{"compound": "Mg4N2S", "space_group": "Fd-3m", "method": "r²SCAN+rVV10", "formation energy per atom [eV per atom]": -1.2}
{"compound": "K2V2O5", "space_group": "Pbam", "method": "r²SCAN", "formation energy per atom [eV per atom]": -2.4}
{"compound": "PbO2", "space_group": "P4/nmm", "method": "r²SCAN", "formation energy per atom [eV per atom]": -0.5, "measured": "PbO2 (plattnerite, P42/mnm): formation enthalpy = -277.4 kJ/mol, or -0.9584 eV/atom (298.15 K)"}
{"compound": "Cr2Si", "space_group": "Fddd", "method": "revTPSS", "formation energy per atom [eV per atom]": -0.2}